Simulation summary

When Al2TiBr8 [No. 15] is calculated with r²SCAN+U+rVV10 and HSE06, the highest longitudinal-optic (LO) polar mode frequency is 459 1/cm.
When Li3BN2 [No. 136] is calculated with r2SCAN, the highest longitudinal-optic (LO) polar mode frequency is 1797 1/cm.
We ran r²SCAN and HSE06 on CsK2CoO2 [No. 139] and found that its highest longitudinal-optic (LO) polar mode frequency is 786 1/cm.
When Bi2Si3O9 [P63/m] is calculated with r2SCAN, the highest longitudinal-optic (LO) polar mode frequency is 1101 1/cm.
We ran r²SCAN+rVV10 and PBEsol+U on TcBr3 [Pmmn] and found that its highest longitudinal-optic (LO) polar mode frequency is 274 1/cm.
When NaVSi2O6 [C2/c] is calculated with r²SCAN+U and HSE06, the highest longitudinal-optic (LO) polar mode frequency is 1165 1/cm.
We ran r2SCAN on BaGa2O3S [No. 44] and found that its highest longitudinal-optic (LO) polar mode frequency is 809 1/cm.
We ran r²SCAN and r²SCAN+rVV10 on Sn(SO4)2·2H2O [No. 14] and found that its highest longitudinal-optic (LO) polar mode frequency is 3105 1/cm.
When ordered Sr0.5Ca1.5Ge [No. 26] is calculated with r2SCAN, the highest longitudinal-optic (LO) polar mode frequency is 225 1/cm.
We ran r²SCAN+U and HSE06 on KZrVF7 [No. 52] and found that its highest longitudinal-optic (LO) polar mode frequency is 608 1/cm.
We ran r²SCAN and r²SCAN+rVV10 on Cs5SiP3 [No. 62] and found that its highest longitudinal-optic (LO) polar mode frequency is 527 1/cm.
We ran r2SCAN on clinohedrite (CaZnSiO4·H2O) and found that its highest longitudinal-optic (LO) polar mode frequency is 3328 1/cm.
We ran r²SCAN and r²SCAN+rVV10 on Tl3AsSe3 [No. 160] and found that its highest longitudinal-optic (LO) polar mode frequency is 246 1/cm.
We ran r2SCAN on CaNbO4 [No. 2] and found that its highest longitudinal-optic (LO) polar mode frequency is 871 1/cm.
When marcasite-type RuP2 [Pnnm] is calculated with r2SCAN, the highest longitudinal-optic (LO) polar mode frequency is 426 1/cm.
We ran r2SCAN on HgCdO2 [R-3m] and found that its highest longitudinal-optic (LO) polar mode frequency is 706 1/cm.
When CaZn2WN4 [No. 31] is calculated with r2SCAN, the highest longitudinal-optic (LO) polar mode frequency is 914 1/cm.
We ran r2SCAN on Ba3Bi2O6 [No. 139] and found that its highest longitudinal-optic (LO) polar mode frequency is 635 1/cm.
We ran r2SCAN on orthorhombic Tb2TiO5 and found that its highest longitudinal-optic (LO) polar mode frequency is 883 1/cm.
We ran r2SCAN on NaVTeO5 [No. 14] and found that its highest longitudinal-optic (LO) polar mode frequency is 984 1/cm.
We ran r²SCAN+U and HSE06 on ZnFeP2O7 [No. 2] and found that its highest longitudinal-optic (LO) polar mode frequency is 1240 1/cm.
When Tl2CS3 [No. 15] is calculated with r²SCAN and r²SCAN+rVV10, the highest longitudinal-optic (LO) polar mode frequency is 919 1/cm.
We ran r²SCAN and r²SCAN+rVV10 on beta-BiI and found that its highest longitudinal-optic (LO) polar mode frequency is 136 1/cm.
When Mg2ScSbO6 [No. 146] is calculated with r2SCAN, the highest longitudinal-optic (LO) polar mode frequency is 762 1/cm.
We ran r2SCAN on SrHf(PO4)2 [No. 15] and found that its highest longitudinal-optic (LO) polar mode frequency is 1205 1/cm.
When LaTiSbO6 [No. 149] is calculated with r2SCAN, the highest longitudinal-optic (LO) polar mode frequency is 714 1/cm.
When Na8SnSi6O18 [No. 166] is calculated with r2SCAN, the highest longitudinal-optic (LO) polar mode frequency is 1182 1/cm.
We ran r2SCAN on CaAg2S2 [No. 164] and found that its highest longitudinal-optic (LO) polar mode frequency is 293 1/cm.
When KSi [No. 142] is calculated with r2SCAN, the highest longitudinal-optic (LO) polar mode frequency is 367 1/cm.
When Ca3Mg2Cu2Sb4 [No. 164] is calculated with r²SCAN and r²SCAN+rVV10, the highest longitudinal-optic (LO) polar mode frequency is 266 1/cm.
We ran r²SCAN and r²SCAN+rVV10 on Ba2CdSe3 [No. 62] and found that its highest longitudinal-optic (LO) polar mode frequency is 204 1/cm.
When Gd3FeO6 [No. 36] is calculated with r²SCAN+U and HSE06, the highest longitudinal-optic (LO) polar mode frequency is 671 1/cm.